compound; symmetry; functional; remark; result
ScPdZn2; Cmcm; r2SCAN; -; "width of the hyperbolic frequency range 0.00 eV; absorptive part ε2 of the interband dielectric function averaged from 800 to 2500 nm 39"
Sc3Mg3Ag2; Pmmm; r2SCAN; -; "mean net atomic charge of Sc from Bader analysis 1.27 e; mean net atomic charge of Ag from Bader analysis -2.50 e"
HfZrCoNi; F-43m; r2SCAN; -; "5d-projected local density of states at the Fermi level per eV per hafnium atom 0.76; 4d-projected local density of states at the Fermi level per eV per zirconium atom 0.83; 3d-projected local density of states at the Fermi level per eV per cobalt atom 0.35; 3d-projected local density of states at the Fermi level per eV per nickel atom 0.64"
La2MgIr3Ge4; P-4m2; r2SCAN; -; "n(La 5d) per atom summed over filled states 2.2; occupied La 5d band center relative to the Fermi level -2.62 eV; n(La 4f) per atom summed over filled states 0.2; occupied La 4f band center relative to the Fermi level -1.86 eV; n(Ir 5d) per atom summed over filled states 8.1; occupied Ir 5d band center relative to the Fermi level -2.71 eV"
Ti5TaFe6; Cmmm; r2SCAN; -; formation energy -0.2 eV/atom
magnesium selenide; P42/mnm; r2SCAN+rVV10; -; VB1–VB2 splitting 0.04 eV
thortveitite-type scandium pyrogermanate; -; r2SCAN; -; single-crystal elastic constant C46 14.0 GPa
Mn2Te2Se; R-3m; r2SCAN+rVV10; -; "unscreened free-carrier plasma energy ħω_p 3.35 eV; minimum unscreened plasma energy over polarizations 2.61 eV; lowest-energy plasmon 17.32 eV; localized surface plasmon resonance quality factor −ε1/ε2 at 633 nm 0.04; opaque-surface solar absorptance α_sol 52 %; daylight transmittance of a 10 nm film 45 %"
K4Y3ScTe8; R-3m; r2SCAN+rVV10; -; mean atomic volume 34 Å³ per atom
La6RuIrAu2; P21/c; r2SCAN; -; product of resistivity and electron mean free path along the least favourable axis 36.5 ×10⁻¹⁶ Ω m²
orthorhombic perovskite PrRhO3; -; r2SCAN; 4f levels left out; "dE_g/dP 7.4 meV/GPa; theoretical hydrostatic deformation potential of the gap (dE_g/dlnV) -1.45 eV; theoretical volume deformation potential of the minimum direct band gap -1.47 eV; bulk modulus 197 GPa"
Sc5FeCu4; P4/mmm; r2SCAN; -; "ratio of absorption cross-section to particle volume for a small sphere suspended in water at wavelengths of 400 to 700 nm 25 μm²/μm³; ratio of absorption cross-section to particle volume for a small sphere suspended in water at wavelengths of 700 to 1350 nm 8.8 μm²/μm³"
Li3ErSc2Se6; C2/m; r2SCAN shifted to the HSE06 gap; 4f levels left out; "theoretical optical absorption onset relative to Eg 0.88 eV; absorption threshold for vertical transitions at α = 10 μm⁻¹ 3.15 eV; absorption coefficient at 589 nm from direct transitions 0.00 per μm; ideal solar cell efficiency for a 0.5 μm thick absorber with direct absorption only 3.0 %"
orthorhombic PrNiO3; -; r2SCAN+U; -; "intraband plasma frequency 2.76 eV; root-mean-square Fermi velocity 5.12 ×10⁵ m/s; ρ0λ product 35.5 ×10⁻¹⁶ Ω m²; lowest plasma frequency ωp 2.68 eV; plasma frequency along the direction where it is highest 2.84 eV; best-axis ρλ 34.1 ×10⁻¹⁶ Ω m²"
magnesium indium sulfide; P4122; r2SCAN; -; electron effective mass 0.18 m_0
orthorhombic neodymium(III) sulfide; -; r2SCAN; -; electron effective mass 0.41 m_0
Y8Sb3Te4; C2/m; r2SCAN+rVV10; -; "n(Y 4d) per atom summed over filled states 2.1; occupied Y 4d band center relative to the Fermi level -2.86 eV; n(Sb 5s) per atom summed over filled states 1.5; occupied Sb 5s band center relative to the Fermi level -9.96 eV; n(Sb 5p) per atom summed over filled states 3.9; occupied Sb 5p band center relative to the Fermi level -3.02 eV"
NdIr5; P6/mmm; r2SCAN; -; product of resistivity and electron mean free path along the least favourable axis 9.06 ×10⁻¹⁶ Ω m²
RbU2O6; Imma; HSE06; -; maximum absolute local magnetic moment on U (atomic-sphere integration) 0.88 Bohr magnetons
FrKAt2; R-3m; r2SCAN shifted to the HSE06 gap with spin–orbit coupling; -; "absorption threshold for vertical transitions at α = 1 μm⁻¹ 2.96 eV; theoretical optical absorption onset relative to Eg 0.03 eV; absorption threshold for vertical transitions at α = 10 μm⁻¹ 4.29 eV; absorption coefficient at 589 nm from direct transitions 0.00 per μm; ideal solar cell efficiency for a 0.5 μm thick absorber with direct absorption only 4.9 %"
Ca2CuRh3O8; Cm; r2SCAN shifted to the HSE06 gap; -; "theoretical optical absorption onset relative to Eg 0.03 eV; absorption threshold for vertical transitions at α = 10 μm⁻¹ 1.03 eV; absorption coefficient at 589 nm from direct transitions 12 per μm; ideal solar cell efficiency for a 0.5 μm thick absorber with direct absorption only 26.2 %"
CrFeSb4; P2/m; r2SCAN; -; mean atomic volume 22 Å³ per atom
HfOsSi; P-62m; r2SCAN; -; mean atomic volume 16 Å³ per atom
silver antimony sulfide; P21/m; r2SCAN+rVV10; -; "hole mass mh at 3 degrees from [10−1] 0.50 m_0; hole effective mass along the b axis 0.99 m_0; hole mass mh at 11 degrees from [101] 1.0 m_0"
Cs5I3Br2; C2/m; HSE06; -; theoretical energy band gap 5.0 eV
Pd4AuSb; C2/m; r2SCAN; -; "unscreened free-carrier plasma energy ħω_p 5.10 eV; minimum unscreened plasma energy over polarizations 4.59 eV; localized surface plasmon resonance quality factor −ε1/ε2 at 633 nm 0.50; opaque-surface solar absorptance α_sol 36 %; daylight transmittance of a 10 nm film 27 %; width of the hyperbolic frequency range 0.00 eV"
LiPb2BrCl4; C2/m; r2SCAN shifted to the HSE06 gap with spin–orbit coupling; -; "refractive index extrapolated to infinite wavelength 2.22; high-frequency relative permittivity 4.94; refractive index at 589 nm 2.34; long-wavelength birefringence 0.192; optical anisotropy Δn (589 nm) 0.249; Abbe number 13"
Rb4HI2Cl; P2/m; r2SCAN+rVV10; -; electron effective mass 0.99 m_0
CsYTe2; R-3m; HSE06; -; "theoretical Eg^dir 2.75 eV; bandgap calculated with spin–orbit coupling (SOC) 1.63 eV; theoretical minimum vertical band gap in the presence of SOC 2.43 eV"
HoReB4; Pbam; r2SCAN; -; "intraband plasma frequency 2.48 eV; root-mean-square Fermi velocity 3.08 ×10⁵ m/s; ρ0λ product 26.8 ×10⁻¹⁶ Ω m²; lowest plasma frequency ωp 1.86 eV; plasma frequency along the direction where it is highest 2.88 eV; best-axis ρλ 20.3 ×10⁻¹⁶ Ω m²"
Tl2HgGeTe4; I-42m; r2SCAN shifted to the HSE06 gap with spin–orbit coupling; -; "theoretical optical absorption onset relative to Eg 0.40 eV; absorption threshold for vertical transitions at α = 10 μm⁻¹ 1.29 eV; absorption coefficient at 589 nm from direct transitions 25 per μm; ideal solar cell efficiency for a 0.5 μm thick absorber with direct absorption only 5.7 %"
NiAuSe2; P63/mmc; r2SCAN; -; magnitude of the spin contribution to the nickel magnetic moment in the presence of SOC 0.80 Bohr magnetons